crystal, space group, case, functional, remark, result
cubic scandium(III) oxide, Ia-3, "aluminum–hydrogen defect pair (Al_Sc–H_i), charge +1, on the Sc site with 6 O at 2.12 Å, atom: Sc with 6 O at 2.06 to 2.24 Å and 1 H at 2.18 Å, 2.2 Å from the defect", r2SCAN ΔSCF, "such values missed their lab check, which had only other elements", "Sc 2p binding energy shift with respect to the corresponding site in the pristine bulk 0.25 eV; Sc 2p BE shift referenced to the mean over Sc sites in the pristine host 0.23 eV; initial-state component of the scandium 2p XPS chemical shift, referenced to the same crystallographic site in the defect-free host 0.28 eV; screening contribution to the Sc 2p binding-energy shift with respect to the corresponding site in the pristine crystal -0.03 eV"
ordered Hf0.5Zr0.5O2, Pc, "scandium–tungsten defect pair (Sc_Hf–W_Hf), polar orthorhombic phase, Hf and Zr in alternate (001) planes, charge +1, atom: Sc with 7 O at 2.05 to 2.38 Å, part of the defect", HSE06 ΔSCF on r2SCAN geometries, "such values missed their lab check, which had only other elements", ΔE_B(Sc 2p) relative to Sc_Hf (q = -1) 0.39 eV